First-principles data

At the Boltzmann equation in r²SCAN+rVV10 level, ordered Mg0.8Zn0.2Se (#160) shows a proportion of κL due to wave-like phonon tunnelling at 300 K (Boltzmann equation, r2SCAN) of 0.98 %, a ratio of largest to smallest principal lattice thermal conductivity at 300 K from the phonon Boltzmann equation at the r²SCAN level of 1.39, a lowest directional κL at 300 K (r2SCAN+vdW) of 10.8 W m⁻¹ K⁻¹, a r2SCAN BTE mode-averaged phonon linewidth normalized by frequency at 300 K of 0.75 % and an orientation-averaged phonon thermal conductivity at 300 K from r²SCAN Boltzmann transport calculations of 13.62 W m⁻¹ K⁻¹.
According to HSE06+D3, ScInS3 (#36) has a calculated Eg^dir of 2.75 eV, a calculated band gap including spin-orbit coupling of 2.60 eV, a ρ of 3.80 g/cc and an energy relative to the most stable decomposition products of 50 meV atom⁻¹.
According to r²SCAN, from the optical spectrum, Sc4Pt3Ga (#166) has a ħω_p (Drude) of 4.56 eV.
According to DFT-HSE06, Li2Ti4O9 (#165) (remark: without LO-TO splitting) has a top zone-centre optical mode of 871 1/cm.
According to a fit to the RPA's screening (on r²SCAN's bands), γ-BaAlF5 has an inverse screening length of 1.46 Å⁻¹.
At the r²SCAN+rVV10 level, BiIn2Te3 (#164) shows a hyperbolic bandwidth of 0.00 eV, a chroma of 4, a lightness L* of 86, an a* (CIE 1976 L*a*b*) of 1, a b* of 4 and a minimum plasma frequency over polarization directions of 4.22 eV.
At the PET-OMAD, anharmonic (SCPH), static frequency at 300 K, on a structure that the potential relaxed and DFT didn't level, Li2AgAl2 (#166) (temperature: 300) shows a static frequency of the lowest Γ-point optical phonon at 300 K from SCPH with a machine-learned potential of 155 1/cm.
According to Boltzmann equation in r²SCAN, with Ho's mass set to 16, Ho5Pt2Te2 (#63) (temperature: 300, mass of: Ho, mass: 16.0) (remark: without scattering by electrons; metallic, and in good metals electrons carry most of the heat; the lattice part leaves out scattering by electrons, so may be too high) has a b-direction κph at 300 K from the Peierls–Boltzmann equation at the r²SCAN level, with one element assigned a different atomic mass of 2.02 W m⁻¹ K⁻¹ and a r²SCAN Boltzmann transport lattice thermal conductivity κ_lat along c at 300 K with an artificial mass for one element of 1.75 W m⁻¹ K⁻¹.
According to r²SCAN+U, Ba6Mo3O14 (#143) has a lowest optical phonon frequency ω_opt(Γ) of 34 1/cm.
According to DFT-PBEsol, CaPd2Au4 (#139) has an E_form of -0.41 eV/atom.
At the r²SCAN+rVV10 level, Ag2HgSnTe4 (I-42m) shows a thermal-conductivity-weighted median phonon mean free path at 300 K from r2SCAN BTE calculations of 27.6 nm and a r2SCAN BTE 4ph share of heat-carrying phonon scattering at T = 300 K of 38.8 %.
At the DFT-r2SCAN level, Cu4ZrTe4 (P-43m) shows an E_form of -0.37 eV/atom.
According to derived from AMSET without the carriers' screening of phonons (r²SCAN's bands fitted to HSE06's, with spin-orbit coupling), and from the phonons' Boltzmann equation (r²SCAN+rVV10), ordered Mg0.4Cd0.2Zn0.4Te (#119) has a dimensionless figure of merit at 900 K, optimised over electron concentration, with the phonon thermal conductivity scaled from 300 K of 0.25.
According to DFT-r2SCAN, V3Te4 (#12) has a ρ of 6.42 g/cc, an energy relative to the most stable decomposition products of 0 meV atom⁻¹, a cohesion energy of 3.89 eV/atom and a N(EF) of 0.60 per eV per atom.
At the DFT-HSE06 level, NaAcS2 (R-3m) shows a cell volume per atom of 27.4 Å³/atom.
According to r²SCAN+rVV10, KNaLaTaO5 (#129) has a ρ of 5.59 g/cc, an energy relative to the most stable decomposition products of -17 meV atom⁻¹ and a cohesion energy of 6.22 eV/atom.
According to r²SCAN+rVV10, Sc2MoO6 (P42/mnm) has a bulk modulus K of 201 GPa.
According to DFT-HSE06, Ba2InO3Cl (#129) has a calculated Eg^dir of 4.19 eV.
According to DFT-HSE06, CuMg3O4 (#221) has an E_form of -2.22 eV/atom.
At the DFT-r2SCAN level, TiCu3Zn (#63) shows a ρ of 7.91 g/cc, an energy relative to the most stable decomposition products of 22 meV atom⁻¹, a cohesion energy of 3.70 eV/atom and a N(EF) of 0.28 per eV per atom.
At the DFT-r2SCAN level, Au3TiTe4 (#215) shows an ωp,mid/ωp,max (principal values) of 1, a solar absorptivity of a planar surface of 65 %, a light transmittance τv of a layer of thickness 10 nm under daylight illumination of 42 %, a plasmonic quality factor −ε1/ε2 at 633 nm of 0.00, a power reflection coefficient at 633 nm of 46 % and a difference in reflectivity between polarization directions at a wavelength of 633 nm of 0 points.
At the DFT-r2SCAN level, BaNdGaO4 (#107) shows a ρ of 7.11 g/cc and an energy relative to the most stable decomposition products of 91 meV atom⁻¹.
At the r²SCAN+rVV10 level, Y2AuTe (#63) (remark: without scattering by electrons; metallic, and in good metals electrons carry most of the heat; the lattice part leaves out scattering by electrons, so may be too high) shows a lattice thermal conductivity along the a axis at 300 K from the Boltzmann transport equation with r2SCAN of 4.79 W m⁻¹ K⁻¹, a b-axis lattice thermal conductivity at 300 K from the Boltzmann transport equation with r2SCAN of 1.91 W m⁻¹ K⁻¹, a c-axis lattice thermal conductivity at 300 K from the Boltzmann transport equation with r2SCAN of 6.16 W m⁻¹ K⁻¹, a κL (avg., isotopically pure, 300 K, r2SCAN-BTE) of 4.33 W m⁻¹ K⁻¹ and a κL along the highest-κ direction at 300 K (r2SCAN, BTE) of 6.16 W m⁻¹ K⁻¹.
According to DFT-r2SCAN, Na2Zn16Al (R3m) has an E_form of -0.05 eV/atom.